At the r²SCAN level, a Ga atom (bonded to 4 O; to 6 O without the defect; 2.20 Å from the defect) at an O vacancy holding one H (charge +1; as H on metal; the missing O was bonded to 2 In, 1 Ga and 1 Zn; nearest metals In at 2.1 Å, In at 2.2 Å, Ga at 2.2 Å, Zn at 2.6 Å and Zn at 3.6 Å) in amorphous In-Ga-Zn oxide (In:Ga:Zn = 1:3:2) (remark: not checked against measurements; a learned potential made the glass; without the cell's charged background, about 0.2 eV higher per unit of positive charge; with the core hole its sign may differ) shows a ΔE$_{B}$(Ga 1s, initial state) with respect to the pristine-film Ga average of 0.02 eV and an initial-state Ga 1s core-level binding energy shift relative to the same atom in the defect-free structure of 0.47 eV. At the r²SCAN level, near-interfacial V_O defect with one H atom added, a-Al$_{2}$O$_{3}$ on a-InGaZn$_{4}$O$_{7}$ (0.1 Å into the a-Al$_{2}$O$_{3}$ from interface 1) (remark: one site in one model; a nearby site is lower; a lower state of another sort isn't counted; a lower structure may be missing; the passivant doesn't stay bonded at the defect; includes a wider rearrangement of the stack; not checked against measurements) shows an E$_{bind}$ of H (isolated-atom reference, positive = stable against loss of the atom), E$_{F}$ at the amorphous InGaZn$_{4}$O$_{7}$ VBM of 3.51 eV and an E$_{b}$(H) at E$_{F}$ = midgap of a-InGaZn$_{4}$O$_{7}$ (vs. free H atom, E$_{b}$ > 0 means bound) of 2.85 eV. According to r2SCAN with half a core hole, an O atom (of a hydroxyl; neighbours Zn at 2.03 Å (which has 4 O), In at 2.19 Å (5 O), Zn at 2.42 Å (5 O); H at 0.977 Å; 0.98 Å from the defect) at interstitial H (charge +1; as a hydroxyl; nearest metals Ga at 2.3 Å, Zn at 2.5 Å, Zn at 2.5 Å, In at 2.6 Å and Zn at 2.7 Å) in amorphous InGaZnO$_{4}$ (a-InGaZnO$_{4}$) (1 eV smearing, energy calibration from the experimental ZnO peak position) (remark: such values missed their lab check; a learned potential made the glass) has an O K-edge absorption onset at a cross section of 0.25 Mb of 533.22 eV, a centroid energy of the O K-edge absorption spectrum between 528 and 548 eV of 539.69 eV, an energy of the 1st of 2 peaks in the oxygen K-edge X-ray absorption spectrum of 536.3 eV and an energy position of oxygen K-edge XANES peak 2 of 2 of 540.1 eV. According to r2SCAN-D4/SMD//B3LYP-D4, the aqueous cleavage of the Si-C bond of SiF3-CH(SiH3)2 (a cluster model of SiC or SiCO) by acid hydrolysis with H3O⁺ (3 further explicit waters, etchant at 1 mol/L, associative path) (remark: this method missed its lab check; probably too high, as the hydronium must stay beside the bond) has a G$_{rel}$ of the reactant complex (RC) at 25 °C, with the infinitely separated reactants set to zero of 34.5 kJ mol⁻¹, a relative Gibbs free energy of TS1 (Si-O bond forming and 2 H transfers, 25 °C, separated reactants set to zero) of 74.6 kJ mol⁻¹, a Gibbs free energy of the intermediate (adduct) relative to the separated reactants at 25 °C of 69.2 kJ mol⁻¹, a Gibbs energy of the second transition state relative to the separated reactants (Si-O forms, Si-C breaks and H transfer, 25 °C) of 173.7 kJ/mol and a Gibbs free energy of the product complex relative to the separated reactants at 25 °C of -28.5 kJ mol⁻¹. According to r2SCAN on HSE06 geometries, a phosphorus–gallium divacancy (V$_\text{P}$–V$_\text{Ga}$) in zinc-blende GaP (charge -1, spin 1/2, about Cs symmetry, nucleus: Ga with 4 P at 2.36 to 2.38 Å, 3.75 Å from the atom with the most spin, mean of 2 alike) (remark: this charge is never the stable one; the isotropic part lacks core polarization; in a test radical the isotropic part was over 25% off the all-electron value) has a Fermi contact term for ⁶⁹Ga of 42.0 MHz and a Ga-69 dipolar hyperfine constant A$_{dip}$ (A∥ = A$_{iso}$ + 2A_dip) of 2.90 MHz. At the r²SCAN level, a Zn atom (bonded to 3 O; to 4 O without the defect; 2.89 Å from the defect) at interstitial H (charge -1; as H on metal; nearest metals Ga at 1.5 Å, Zn at 2.2 Å, Zn at 2.3 Å, Zn at 2.9 Å and Zn at 3.4 Å) in amorphous gallium-zinc oxide (1:2 Ga:Zn) (remark: not checked against measurements; a learned potential made the glass; usually not the lowest form at this charge; without the cell's charged background, about 0.2 eV higher per unit of positive charge; with the core hole its sign may differ) shows a ΔE$_{B}$(Zn 1s, initial state) with respect to the pristine-film Zn average of 0.59 eV and an initial-state Zn 1s core-level binding energy shift relative to the same atom in the defect-free structure of 0.65 eV. At the r2SCAN ΔSCF level, an O–B defect pair (O$_\text{i}$–B$_\text{C}$) in 4H-SiC (4H polytype, charge -1, on the C site with 4 Si at 1.89 Å, atom: B with 1 O at 1.43 Å and 3 Si at 1.89 to 1.90 Å, part of the defect) (remark: such values missed their lab check, which had only other elements) shows a B 1s BE shift referenced to the boron-on-silicon defect with charge -1 of -3.09 eV, an initial-state component of the B 1s XPS chemical shift, referenced to boron substituting for silicon in the -1 charge state of -3.06 eV and a core-hole screening contribution to the B 1s binding-energy shift with respect to substitutional B_Si with charge -1 of -0.03 eV. According to PBE0-D3(BJ), the gas-phase reaction Hf(OtBu)4 → Hf(OtBu)3 + OtBu (remark: not checked against measurements) has a bond dissociation enthalpy at 298 K of 482.9 kJ mol⁻¹ and a molar reaction entropy Δ_rS_m at 298 K and 1 bar of 187 J/(mol K). At the B3LYP-D4/C-PCM level, the second intermediate in the aqueous cleavage of the Si-O bond of SiF-O at a corner of the cage Si4O6, whose other corners bear H (a cluster model of SiO2) by H3PO4 (3 further explicit waters, etchant at 1 mol/L, associative path; at this point: adduct) shows a Si–O(leaving group) distance of 1.762 Å. At the rev-vdW-DF2 with HSE06 band edges level, interstitial N in zinc-blende GeSi [F-43m] (with the pure elements as reservoirs) (remark: a lower state may be missing; not checked against measurements) shows an energy of defect formation with the Fermi level at the gap centre of 1.57 eV and a preferred defect charge q with the electron chemical potential at mid-gap of 0.00 e. At the transition-state theory on r2SCAN+rVV10 level, the reaction Si-O + HF → Si-F + H-O of one molecule with one Si-O bond in phosphosilicate glass (PSG) with P:Si = 1:8 (Si$_{32}$P$_{4}$O$_{74}$ model) (one typical bond, r = 1.61 Å, θ(Si–O–Si) = 162°, nearest neighbors of attacked Si: 4 O, of leaving O: 2 Si) (remark: not checked against measurements; the glass is a bond-switching model; rough, as the saddle's unstable mode wasn't resolved; a higher saddle may lie on the way; no tunnelling or back reaction) shows a common logarithm of the preexponential factor A in s⁻¹ (T = 900 °C, zero-point contribution included) of 11.7. According to ωB97M-V//ωB97X-D3(BJ), the gas-phase dissociation MoCp2F⁻ → MoCp2⁻ + F (remark: not checked against measurements) has a dissociation energy D_0 of 4.78 eV. At the r2SCAN+rVV10 level, (1-ethyl-1,4-cyclohexadiene)(ethylbenzene)ruthenium adsorbed on a full inhibitor layer of pyridine (bound by pyridine → pyridine*; 2.5 per nm²) on clean Ru(0001) surface (surface cell area 1.57 nm²) (remark: not checked against measurements) shows an energy of molecular adsorption, with negative values meaning bound of -1.05 eV. According to r2SCAN+rVV10, one H2 molecule in a-SiO$_{2}$ with a low mass density (static structure, most stable location in one simulation box, center-to-nearest-atom distance in undisturbed glass: 3.11 Å, shortest contact: H···O 2.77 Å) (remark: the glass is a bond-switching model) has a harmonic wavenumber ν̃ of the highest-frequency guest mode in a rigid glass matrix of 4360 1/cm, a 2nd highest harmonic vibrational wavenumber of the guest in the rigid glass of 230 1/cm, a harmonic wavenumber ν̃ of the 3rd highest guest mode in a rigid glass matrix of 210 1/cm and a guest harm. vib. freq. (4th highest, glass fixed) of 170 1/cm. According to PBE0-D3(BJ)/SMD//B3LYP-D4, the SiH-Si + OH⁻ reaction in water (Si–Si cleavage below the dimer, H-capped Si9 cluster of Si(100)) (3 additional explicit water molecules, 1 M etchant, associative mechanism) (remark: this method missed its lab check) has an effective activation Gibbs energy at 25 °C (maximum rise above the lowest preceding minimum, reactants included) of 54.3 kJ mol⁻¹ and a log10 of the reaction rate per bond in 1/s from the Eyring equation at 25 °C with 1 M etchant of 3.3. According to scalar-relativistic MP2, an isolated pair of neutral Y and Pb atoms (lowest electronic state found, spin-unrestricted) (remark: unlike r2SCAN's) has a number of excess majority-spin electrons at a distance of 2.4 Å of 3 and a number of excess majority-spin electrons at a distance of 2.6 Å of 3. According to LDA, the polar Pca2₁ phase of Hf$_{0.5}$Zr$_{0.5}$O$_{2}$ with 3.12 cat.% Mg and compensating vacancies on 1.56% of O sites (biaxially strained (+2%) (001) film, single Zr$_{16}$Hf$_{15}$MgO$_{63}$ SQS, coherent polarization reversal, O-crossing path through Pbcm (cation planes traversed)) (remark: not checked against measurements) has a polarization reversal barrier of 140.1 meV per formula unit, an energy of the switched state referenced to the as-built state, dopants staying on the same sites of 0.3 meV per formula unit and a P$_{sp}$ (half the switching charge along c) of 67.3 μC cm⁻². At the r2SCAN + Boltzmann transport with a constant mean free path level, Y5Ge3 [P63/mcm] (r2SCAN structure) (remark: this method missed its lab check) shows an effective carrier density derived from the magnitude of the averaged Hall coefficient at 295 K of 0.377 ×10²² cm⁻³ and a μ$_{Hall}$/ℓ (T = 295 K, MFP ℓ in nm) of 3.85 cm2/V·s. At the PBE0-D3(BJ) level, gaseous [Au(Me-amd)]2 (Me-amd: N,N'-dimethylacetamidinato) shows a r(Au-N) between the central atom and the ligand of 2.029 Å, an IAO partial charge of the central Au atom of 0.37 e, a Q$_{Bader}$ of the central Au of 0.33 e and a distance between the two central atoms of 2.678 Å. According to ωB97M-V//ωB97X-D3(BJ), the gas-phase dissociation RuCpCl(CO)⁺ → RuCl(CO)⁺ + Cp (remark: not checked against measurements) has a dissociation energy D_0 of 4.62 eV. According to r²SCAN, an In atom (neighbours O at 2.09, 2.15, 2.18, 2.25 and 2.57 Å; nearest metal In at 3.20 Å; 2.31 Å from the defect) at an O vacancy (charge +1; the missing O was bonded to 4 In; nearest metals In at 2.2 Å, In at 2.3 Å, In at 2.4 Å and In at 2.7 Å) in a-In–Ga–Zn–O with cation ratio In:Ga:Zn = 10:1:1 (remark: not checked against measurements; a learned potential made the glass; it may ionize in a larger cell; this method's Ga and In couplings were 30 to 70% too small in two measured radicals; the isotropic part lacks core polarization; this form is never the stable one in HSE06) has an a$_{iso}$(¹¹⁵In) of 549 MHz, a smallest-magnitude eigenvalue of the In-115 hyperfine matrix of 538 MHz, a middle eigenvalue of the In-115 hyperfine matrix (ordered by magnitude) of 540 MHz and a largest-magnitude eigenvalue of the In-115 hyperfine matrix of 569 MHz. According to r2SCAN+rVV10, Ti(OMe)4 adsorbed on bare Ge(100), with buckled dimers (p(2×2)) (coverage 0.78 per nm², intact) (remark: this method missed its lab check; counts from the monomer, though the vapour can be largely dimers) has an E$_{ads}$ (negative for stable adsorption) of -1.57 eV. According to a collision-limit estimate on ωB97M(2)//PBE0-D3(BJ) with Lindemann falloff, the gas-phase reaction Sc(Me-amd)3 → Sc(CH3NC(CH3)NCH2)(Me-amd)2 + H (Me-amd: N,N'-dimethylacetamidinate) (remark: not checked against measurements) has a decadic logarithm of the maximum rate coefficient in s⁻¹ at 300 °C in 100 Pa of N$_{2}$ of -16.7. According to LDA, HfO$_{2}$:La,Si (P21/c monoclinic), La on 6.25% and Si on 3.12% of cation sites, compensating vacancies on 1.56% of O sites (fully relaxed Hf$_{29}$La$_{2}$SiO$_{63}$ supercell, one special quasi-random structure) (remark: not checked against measurements) has a min(a$_{pc}$, b$_{pc}$, c$_{pc}$) of 5.098 Å, an intermediate pseudocubic lattice parameter of 5.173 Å and a largest of the three pseudocubic cell lengths of 5.241 Å.